Computed values

Calculations on a neutral Cu vacancy in hcp Cu (P63/mmc) (36-atom cell, from the pure elements) with GGA-PBE (remark: doubtful) yield a defect formation enthalpy ΔH_f of 0.97 eV. Experiment gives Cu (Fm-3m) a vacancy formation energy of 1.28 eV (monovacancy).